First-principles data

Q: What does r2SCAN+D3(BJ) give for tetrafluorosilane in C2/c?
A: The mean Si-site bond distance (CN = 4) is 1.561 Å.